Calculated properties

We ran r2SCAN on a (101)-oriented surface of monoclinic BiNa2NbO6 (P21/c) and found that its surface energy γ is 0.79 J/m².

When a (0001)-oriented surface of rhombohedral Ho6O12Re (R-3) is calculated with r2SCAN, the work function is 3.87 eV.